Computed values

compound	space group	case	functional	remark	result
Si2N2O	Cmc21	Cl migration by the interstitial mechanism, orthorhombic, charge +1	HSE06	-	E_m along [0 0 1] 0.80 eV
Bi4GeTe7	P-3m1	Te vacancy defect (Vac_Te), 2d (1/3, 2/3, z) with z = 0.65	HSE06	further charges may be stable	E(2+/0) - E_VBM 0.55 eV; E_CBM - E(2+/0) 0.40 eV; E(0/2-) - E_VBM 0.72 eV; E_CBM - E(0/2-) 0.23 eV
double perovskite Ba2NbO6Tm(100)	-	top layer TmNbO4, then O, from the bulk band edges	r2SCAN	4f levels left out	ionisation energy 5.7 eV
Ag2ZnSiSe4	I-4	Ag vacancy, site 2c at 0 0.5 0.25, in the growth that favours it most	r²SCAN with HSE06 band edges	-	formation energy (charge 0, Fermi level at VBM) 0.85 eV; formation energy (charge -1, Fermi level at VBM) 0.95 eV
Cu6Zn3As4S12	R3	Mg on Cu's site, site 9b at 0.04 0.59 0	HSE06	-	E(+/-) - E_VBM 1.04 eV; E_CBM - E(+/-) 0.60 eV
F8GaZn2	P-1	-	r²SCAN+rVV10	-	shortest Ga–F distance 1.86 Å; shortest Zn–F distance 1.87 Å
Ba5Sb4	Cmce	C-for-Sb substitution (C_Sb), site (0, 0.11, 0.61), multiplicity 8, Wyckoff letter f	r²SCAN+rVV10 with HSE06 band edges	-	acceptor ionization energy (0/-) 0.45 eV; E_CBM - E(0/-) 0.27 eV
PS2ScSe2(001)	P-1	top layer S, then Se, from the bulk band edges	HSE06	-	ionisation energy 6.7 eV
MnSbSn(111)	Fmmm	top layer Sn, then Mn	r2SCAN	-	outward displacement of the outermost Sn atoms relative to the slab centre -0.17 Å
BiFS2Sr	P4/nmm	Sr vacancy defect (Vac_Sr), at the defect's most favorable μ limit	r²SCAN+rVV10 with HSE06 band edges	further charges may be stable; By its imaginary polar vibration the perfect crystal would distort at 0 K, and these numbers are for the undistorted form	defect formation energy at mid-gap 3.13 eV
θ-Al2O3	C2/m	Hf on Al's site next to Hf on Al's site	HSE06	the host may rearrange around Hf_Al–Hf_Al(-2)	total magnetization for charge state q = -2 0 Bohr magnetons
CaGeO3 perovskite(100)	Pnma	top layer 2 O, then Ca	r2SCAN	-	surface energy γ 1.4 J m⁻²